Calculated properties

formula  symmetry  case  functional  remark  result
rhombohedral Pd-In compound Pd₅In  R32  Au_Pd defect (next to 2 In and 10 Pd), 1/20 substitution  r2SCAN+rVV10  doubtful  D(E) averaged from about 0.4 eV below to about 0.4 eV above E_F 0.748 states/eV per atom
TiAl2  I4/mmm  -  mBEEF  -  D(E) averaged from about 0.4 eV below to about 0.4 eV above E_F 0.563 states/eV per atom
La2Ni3AgSi4  P-4m2  -  DFT-LDA  -  D(E) averaged from about 0.4 eV below to about 0.4 eV above E_F 0.541 states/eV per atom
monoclinic Fe-Pt-Pd-Ni compound Fe₉PtPdNi  Pm  -  vdW-DF2  -  D(E) averaged from about 0.4 eV below to about 0.4 eV above E_F 1.561 states/eV per atom; DOS spin polarization near E_F 0.86 %; highest spin magnetic moment among all atomic sites 2.351 Bohr magnetons
tetragonal yttrium palladium silicide (Y₂Pd₅Si₂)  P4/mmm  -  HSEsol  -  D(E) averaged from about 0.4 eV below to about 0.4 eV above E_F 0.257 states/eV per atom
monoclinic Mo-Al compound Mo₅Al₃  C2/c  Mn_Mo defect (14-fold site), 1/20 substitution  BEEF-vdW  -  D(E) averaged from about 0.4 eV below to about 0.4 eV above E_F 0.638 states/eV per atom; DOS spin polarization near E_F 3.15 %; total spin moment m_s of the cell 1.619 Bohr magnetons; highest spin magnetic moment among all atomic sites 1.655 Bohr magnetons
monoclinic Ca-Mg-Ni compound Ca₂MgNi₂  C2/m  -  HSE06 hybrid DFT  -  D(E) averaged from about 0.4 eV below to about 0.4 eV above E_F 0.342 states/eV per atom
rhombohedral Ta-Mo compound Ta₃Mo₂  R-3m  -  r2SCAN meta-GGA  -  D(E) averaged from about 0.4 eV below to about 0.4 eV above E_F 0.738 states/eV per atom